First-principles data

| Compound | Method | Remark | Barrier height ΦBn [eV] | Barrier height ΦBp [eV] |
|---|---|---|---|---|
| PrPt2(110) (Fd-3m) on top of LaAsTe(001) (Pnma) | r²SCAN+rVV10 with HSE06 band edges | this method failed a lab check: a barrier's change between two metals on one substrate; 4f levels left out | -0.0294 | 0.484 |